According to DFT-r2SCAN, MoF3 (Im-3) has a net magnetic moment of 0.00 μB per atom.